DFT results

Within ωB97M-V/C-PCM//B3LYP-D4, the aqueous cleavage of the Si-O bond of SiF3-OSiH3 (a cluster model of SiO2) by acid hydrolysis with H3O⁺ (6 further explicit waters, etchant at 1 mol/L, associative path) (remark: this method missed its lab check; no saddle was found, so a constrained structure stands in for it; probably too high, as the hydronium must stay beside the bond) is found to have a Gibbs energy of the fourth transition state relative to the separated reactants (Si-O breaks, 25 °C) of 55.8 kJ/mol. F out-diffusion at the Si/Ti-terminated (131) face of C54-type TiSi2 (axes a < b < c, the most weakly bound atom of an adsorbed layer of 5.4 F atoms/nm² (4 per cell), with the others left on the surface, from its most stable site 2.15 to 4.3 Å deep to that up to 2.15 Å deep) was studied in r²SCAN+rVV10 + harmonic transition-state theory on rescaled rev-vdW-DF2 geometries and vibrations (remark: not checked against measurements; metastable, as a structure with a displaced host atom lies lower; the saddle leads to a state with a displaced host atom), where its log10 of the rate constant in s⁻¹ (200 °C) equals -1.7, its log10 of the rate constant in s⁻¹ (300 °C) equals 0.8 and its log10 of the rate constant in s⁻¹ (400 °C) equals 2.6. Within DD-r²SCAN, the Y_Zr–H_i center in HfZrO4 (space group Pc) (total magnetic moment 1 μB for q = -1 and 0 μB for q = -2, metastable configuration at q = -1) (remark: one charge is never the lowest (negative U)) is found to have a transition level above valence band (-1/-2) of 2.81 eV and a transition level below conduction band (-1/-2) of 3.52 eV. Within PBEsol on rescaled r²SCAN geometries, an isolated 1.45 nm thick (010) slab of TiSi (space group Pnma) (thickness of 8 atomic planes) (remark: this method missed its lab check on elements' work functions) is found to have a work function of 4.01 eV. Within HISS, the carbon interstitial (C_i) in the vicinity of the Al2O3–4H-SiC(0001) interface (2.8 Å into the amorphous Al2O3 from interface 1, the Si face, (0001), of 4H-SiC against Al2O3, bonded to 1 Al + 2 O at charge +2, bonded to 2 Al + 1 H + 1 O at charge -2) (remark: one site in one model; a metastable level in HSE06; its rebonding leaves an atom further out short of a bond; the defect moves or rebonds away from this site; the same calculation in HSE06 missed its lab check) is found to have a transition level above valence band of 4H-SiC (+1/0) of 1.31 eV. Ge on Y's site next to a vacancy of O in cubic Y2O3 (space group Ia-3) (charge -2, spin 1/2, on the Y site with 6 O at a mean 2.28 Å, about C1 symmetry, nucleus: Y with 5 O at 2.23 to 2.29 Å, 3.24 Å from the atom with the most spin) was studied in DD-PBE0 on HSE06 geometries, where its net spin on the atom (in its Voronoi cell) equals 0.034 electrons. HF2⁻ attack on a Ga(OH)2(H2O)-NHGa(OH)2(H2O) cluster representing GaN with Ga–N bond rupture in aqueous medium (3 extra explicit H2O, [etchant] = 1 M, incoming ligand coordinates to the metal first) was studied in PBE0-D3(BJ)/SMD//B3LYP-D4 (remark: this method missed its lab check; the metal has fewer neighbors than in many solids, so may react far more easily than its film; the metal may hold too few waters; ωB97M-V's barriers on metals are below measured ones; forms with a further bridge, which can be much lower, were left out), where its Gibbs energy barrier at 25 °C (largest rise from the reactants or any minimum reached first) equals 49.9 kJ/mol and its log10 of the Eyring rate per bond in s⁻¹ (25 °C, 1 mol/L of etchant) equals 4.0. aqueous-phase acidic hydrolysis of the silicon–nitrogen bond by H3O⁺ in silicon nitride modeled as the Si(NH2)2(OH)-NHSiH3 cluster (1 further explicit water, etchant at 1 mol/L, associative path) was studied in PBE0-D3(BJ)/SMD//B3LYP-D4 (remark: this method missed its lab check; probably overstates the barrier, as another protonated group would leave first; with so few waters the barrier may be far off; ωB97M-V's Si-N barriers are far below those from measured etch rates), where its Gibbs energy barrier at 25 °C (largest rise from the reactants or any minimum reached first) equals 86.7 kJ/mol and its log10 of the Eyring rate per bond in s⁻¹ (25 °C, 1 mol/L of etchant) equals -2.4. interstitial N in the Nb(110) subsurface (1.6 N atoms/nm², lowest-energy site within 2.15 Å below the surface) was studied in RPBE on rescaled rev-vdW-DF2 geometries (remark: the same calculation in rev-vdW-DF2 missed its lab check on pure metals), where its absorption energy (N taken from gaseous NH3 minus 3/2 H2, negative if exothermic) equals -0.91 eV and its energy relative to N on the surface equals 0.52 eV. gaseous Hf(C6H10NO)2(NEt2)2 (C6H10NO has SMILES CN=C(C)C=C(C)[O-]) (from the crystal with space group C2/c, 2 formula units per primitive cell, hypothetical packing copied from the Zr analogue) was studied in rev-vdW-DF2, where its lowest harmonic wavenumber equals 30 cm-1. The Be_Ga–Ti_Ga center in beta-Ga2O3 (space group C2/m) (charge state +1, total spin 1/2, on two Ga sites coordinated by 4 and 6 O atoms at average distances of 1.84 and 2.00 Å respectively, approximate point group Cs) was studied in HSE06 hybrid DFT, where its net spin on all the Be atoms equals -0.01 electrons, its net spin on all the Ga atoms equals -0.01 electrons, its net spin on all the O atoms equals 1.02 electrons and its net spin on all the Ti atoms equals 0.00 electrons. A Zn atom (bonded to 4 O; 3.50 Å from the defect) at an O vacancy holding one H (charge +1; as H on metal; the missing O was bonded to 4 Zn; nearest metals Zn at 1.9 Å, Zn at 2.0 Å, Zn at 2.0 Å, Zn at 3.0 Å and Zn at 3.5 Å) in amorphous In-Zn oxide (In:Zn = 1:3) was studied in HSE06 on r²SCAN geometries (remark: such values missed their lab check; a learned potential made the glass), where its quadrupole coupling C_Q of ⁶⁷Zn equals -14.4 MHz. the product complex of the gas-phase abstraction Cu(acac)2 + O → Cu(CH3C(O)CHC(CH2)O)(acac) + OH (quartet; acac: acetylacetonate) was studied in ωB97X-D3(BJ), where its C-H distance (bond that the reaction breaks) equals 3.60 Å, its C-H Mayer bond order (bond that the reaction breaks) equals 0.00, its O-H distance (bond that the reaction forms) equals 0.99 Å and its O-H Mayer bond order (bond that the reaction forms) equals 0.95. a polar Pca2_1 Hf0.5Zr0.5O2(001) slab between the Ti faces of two TiN(111) electrodes shorted together (8 cation planes thick, ordered alloy, rock-salt TiN strained to fit the film, abrupt single-domain model, polarization counted from cubic fluorite, with 1 O removed for each outermost cation at its top interface, at the top electrode) was studied in PBEsol on r²SCAN+rVV10 geometries (remark: the same calculation in r2SCAN+rVV10 missed its lab check; a band edge is near the Fermi level in r2SCAN+rVV10, so carriers may spill into the film; electrons in the film probably pin an interface's barrier; includes any change in the interface's bonding), where its change in the electron barrier on polarization switching (pointing away from the electrode minus toward it) equals 0.81 eV. RhO(MeCp) adsorbed on Rh(100) was studied in r²SCAN+rVV10//rev-vdW-DF2 (remark: the same calculation in rev-vdW-DF2 missed its lab check; a bond is so stretched that an adsorbate may be little more than its pieces), where its formation energy (against Rh(s), CH4(g), H2O(g) and H2(g)) equals 5.52 eV. Within RPBE//rev-vdW-DF2, the reaction Cu(hfac)(cod)(g) + 1/2 N2H4(g) → Cu(s) + Hhfac(g) + cod(g) + 1/2 NHNH(g) (Hhfac: hexafluoroacetylacetone (enol), cod: 1,5-cyclooctadiene, hfac: hexafluoroacetylacetonate) (remark: this method missed its lab check, putting depositions too far uphill) is found to have an electronic reaction energy of 0.35 eV, a reaction free energy with each gas at 1 bar (200 °C) of -0.57 eV, a reaction free energy with each gas at 1 bar (300 °C) of -0.74 eV and a reaction free energy with each gas at 1 bar (400 °C) of -0.91 eV. Within RPBE on r²SCAN+rVV10 geometries, a polar Pca2_1 Hf0.5Zr0.5O2(001) slab between the O faces of two IrO2(100) electrodes shorted together (8 cation planes thick, ordered alloy, rutile IrO2 strained to fit the film, abrupt single-domain model, polarization counted from cubic fluorite, with 1/2 N added for each outermost cation at its top interface, polarized toward the top interface) (remark: not checked against measurements) is found to have an out-of-plane electric field in the film (negative if it opposes the polarization) of -4.1 MV/cm. a Si dangling bond (backed by two Si and one Ge) with added NH2 near the interface of SiO2 on Si0.5Ge0.5(001) strained to Si (0.8 Å into the Si0.5Ge0.5 from interface 2) was studied in HSE06 hybrid DFT (remark: one site in one model; shallow levels aren't counted; a lower structure may be missing; its depth differs with its charge), where its stable charge across the gap of Si0.5Ge0.5 equals 0.00 e. Within r²SCAN+rVV10, ZrCl4 adsorbed on a fluorinated MgO(111) surface with 13.1 F per nm² in bridging sites (adsorbed without dissociation, 1.09/nm²) is found to have a net Bader charge on the adsorbate of 0.03 e and a vacuum level shift on adsorption of 0.07 eV. Within harmonic transition-state theory on r²SCAN+rVV10//rev-vdW-DF2, the reaction Ru(C2H5)Cp(CO)2* → Ru(C2H5)(CO)2* + (Cp)* on Ru(0001) precovered with 1.9 (Cp) per nm² (slab cell with a surface area of 1.59 nm²) (remark: the same calculation in rev-vdW-DF2 missed its lab check on clean surfaces' barriers; DFT didn't follow the whole path; may be too fast, as any rise to the separated fragments isn't counted) is found to have a log10 of the forward rate constant in s⁻¹ (200 °C) of 4.6, a log10 of the forward rate constant in s⁻¹ (300 °C) of 6.0, a log10 of the forward rate constant in s⁻¹ (400 °C) of 7.1 and a log10 of the reaction probability per collision from the gas (300 °C, if the layer doesn't block it) of 0.0. An ordered monolayer of the amine C8H19N (R-NH2 → RNH2*, R = octyl) on bare rutile SnO2(110) (3.11 molecules per nm², 2 per cell) was studied in rev-vdW-DF2 (remark: this kind of calculation missed its lab check; sensitive to the slab's thickness; such tilts were far too large), where its mean tilt of the tails from the surface normal equals 59 degrees. Within r2SCAN meta-GGA, a Zn atom (bonded to 4 O at 1.86 to 2.22 Å) in In-Zn-O in the amorphous phase (In:Zn at. ratio 1:1) (defect-free quenched configuration #6) (remark: such values missed their lab check; a learned potential made the glass) is found to have a quadrupole coupling C_Q of ⁶⁷Zn of 34.7 MHz and a field-gradient asymmetry η of 0.29. A surface O atom (bonded to Zn, and to Si of the adsorbate; accepting 2 H bonds from O; 0.1 Å above the adsorbate-free surface's top heavy atom) beside the adsorbed product of the step O-H* + SiMe3(NMe2) → O-SiMe3* + HNMe2 on hydroxylated wurtzite ZnO(10-10), with 3.0 terminal OH, 3.0 bridging OH and 3.0 H2O per nm² (coverage 0.75 per nm²) was studied in r²SCAN on r²SCAN+rVV10 geometries (remark: the product may have lower forms), where its Bader charge of O (ground state) equals -1.49 e and its Bader charge of O (with the core hole, counting its charge) equals -0.88 e. Pd on Ge's site at the 90° Shockley partial in Ge (space group Fd-3m) (Burgers vector 1/6⟨112⟩, line along ⟨110⟩, glide plane (111), core structure: glide set, with the double-period reconstruction, one defect per 16.1 Å of line) was studied in r2SCAN meta-GGA, where its distance from Pd to its nearest atom (in the bulk, charge 0) equals 2.40 Å, its Löwdin charge of Pd (in the bulk, charge 0) equals 0.40 e and its relaxation volume (in the bulk, charge 0) equals -1.5 Å³.